{"compound": "Hf4C2BiSe", "space_group": "P-6m2", "method": "r2SCAN", "interband ε2 (3 eV)": 9.2, "interband ε2 (5 eV)": 12}
{"compound": "Ni3ZnGa3", "space_group": "#230", "method": "r2SCAN", "quadrupole coupling size (Zn) [MHz]": 25.9, "highest NQR line (Zn) [MHz]": 7.76, "field gradient Vzz (Ga) [×10²¹ V/m²]": 8.03, "field gradient's asymmetry (Ga)": 0.51, "quadrupole coupling size (Ga) [MHz]": 33.2, "highest NQR line (Ga) [MHz]": 17.3}
{"compound": "Zr3InN", "space_group": "#47", "method": "r2SCAN", "interband ε2 (3 eV)": 14, "interband ε2 (5 eV)": 9.0}
{"compound": "magnesium boron nitride", "space_group": "#176", "method": "r2SCAN", "hole mass (in the ab plane) [m_e]": 2.3, "hole mass (along c) [m_e]": 2.0}
{"compound": "CaSe2", "space_group": "I4/mcm", "method": "r2SCAN", "bulk modulus [GPa]": 51}
{"compound": "AcUZrO6", "space_group": "#163", "method": "r2SCAN+U", "sizes of spin moments (with spin-orbit coupling, U) [μB]": 0.83, "net spin moment (with spin-orbit coupling) [μB per formula unit]": 0.94}
{"compound": "CuPSe3", "space_group": "#12", "method": "r2SCAN+rVV10", "elastic constant (C11) [GPa]": 67.4, "elastic constant (C12) [GPa]": 23.7, "elastic constant (C13) [GPa]": 3.8, "elastic constant (C22) [GPa]": 127, "elastic constant (C23) [GPa]": 10.9, "elastic constant (C33) [GPa]": 31.2}
{"compound": "C11H6ClMnO4S", "space_group": "#2", "method": "r2SCAN+rVV10", "formation energy [eV/atom]": -0.34}
{"compound": "Ag3NiSb3S8", "space_group": "#166", "method": "r2SCAN", "net magnetic moment [μB/atom]": 0.00}
{"compound": "Cs2HgSe2", "space_group": "#55", "method": "r2SCAN+rVV10", "energy above hull [meV/atom]": 0.0, "cohesive energy [eV/atom]": 2.59, "density [g/cm³]": 5.19, "formation energy with spin-orbit coupling [eV/atom]": -1.056}
{"compound": "La4Pd10In21", "space_group": "#12", "method": "r2SCAN", "interband ε2 (3 eV)": 13, "interband ε2 (5 eV)": 6.6}
{"compound": "Cs5H2F3", "space_group": "C2/m", "method": "r2SCAN+rVV10", "formation energy [eV/atom]": -1.84}
{"compound": "ScPt2", "space_group": "#141", "method": "r2SCAN", "nearest neighbours (Sc–Pt) [Å]": 2.74}
{"compound": "Nb3Rh2Ir3", "space_group": "#47", "system": "recoil-free γ-ray resonance absorption by iridium-193", "method": "r2SCAN", "mean isomer shift against Ir metal [mm/s]": 0.98}
{"compound": "Ni2PtCu5", "space_group": "I4/mmm", "method": "r2SCAN", "states at the Fermi level per eV per atom of its element (Ni 3d)": 0.97, "states at the Fermi level per eV per atom of its element (Pt 5d)": 0.25, "states at the Fermi level per eV per atom of its element (Cu 3d)": 0.17}
{"compound": "Cs2KMn3Cl9", "space_group": "#160", "method": "r2SCAN+U+rVV10", "distance to the next valence band of its spin [eV]": 0.00}